{"compound": "Au1 Br2 Rb3", "space_group": "I4/mmm, No. 139", "system": "Cs on the Rb site (Cs_Rb) (next to 4 Au and 2 Br), substituted fraction x = 1/15", "method": "r²SCAN", "ΔE_sub [eV]": -0.07}